Simulation summary

We ran EAM (force field) on the Ti-W-Ni-Al compound TiWNiAl5 in P2, no. 3 ([010] axis strained uniaxially by +3%) (remark: doubtful: it relaxed to a cell whose proportions differ from the given one's by over 8%) and found that its E_strain is 3.900 meV/atom and its uniaxial stress (+ tensile, − compressive) is 2.396 GPa.